{"compound": "Fe₂Zn", "space_group": "P-3m1", "system": "(21-30) surface", "method": "r2SCAN", "surface energy [J m-2]": 2.02}
{"compound": "FeIrO₄", "space_group": "I4₁md", "system": "(110) surface", "method": "r2SCAN", "surface energy [J m-2]": 1.61}